When ZnPb3STe2Se (space group Pm) (-2.4% uniaxial strain along [001]) is calculated with DFT-HSE06, the longest S bond length in the first coordination shell is 2.844 Å and the average lateral strain is 0.721 %.
When Cd3Ir2 (space group P-3m1) is calculated with DFT-r2SCAN, the lowest zone-center optical phonon frequency (negative if imaginary) is 73.99 1/cm.
When AlPd2Nb (space group P4/mmm) is calculated with DFT-HSE06, the compression modulus is 189 GPa.
When SnZn2AuCa (space group I4mm) is calculated with DFT-r2SCAN, the lowest zone-center optical phonon frequency (negative if imaginary) is 44.28 1/cm.